Formula; Symmetry; Case; Method; Remark; Highest optical phonon frequency at Γ [cm⁻¹]
ordered ZnGe₀.₅Si₀.₅As₂; I-42m; -; MACE-MPA-0 (machine-learned potential); without LO-TO splitting; 361
LaAg₃O₄; Pm-3n; -; PBEsol; without LO-TO splitting; 456
Zr₄Ag₃Pt₅Sn₄; P-43m; -; PET-OMat-S (machine-learned potential); without LO-TO splitting; 178
Ga₆P₂NSb₃; P3m1; -; SevenNet-0 (machine-learned potential); without LO-TO splitting; 469
carbon diselenide (CSe₂); P4₂/mnm; at 3 GPa; HSE06+D3; without LO-TO splitting; 1312
ordered YTa₀.₅Nb₀.₅Si; P-4m2; -; PET-MAD-S 1.6 (machine-learned potential); without LO-TO splitting; 291
Ba₃CaSn₂O₉; P-3m1; -; MACE-MPA-0 (machine-learned potential); without LO-TO splitting; 624
HfZrTa2N4; R3m; -; PET-OMat-S (machine-learned potential); without LO-TO splitting; 534